crystal	symmetry	method	relative contribution of polar optical phonons to hole scattering in the pure crystal at 600 K [%]	p-type power factor anisotropy at 600 K (AMSET, best-axis peak over worst-axis value at the same doping)	AMSET best-axis power factor S²σ at optimal hole doping at 600 K [μW/(cm K²)]	AMSET-predicted p-type electrical conductivity at a carrier density of 10¹⁹ cm⁻³ and T = 600 K [S/cm]	μh (p = 10¹⁹ cm⁻³, 600 K, AMSET) [cm2/V·s]
orthorhombic Cd4TeS3	Pmn21, orthorhombic	AMSET without the carriers' screening of phonons (r2SCAN's bands fitted to HSE06's, with spin-orbit coupling)	94	1.6	5.9	8	5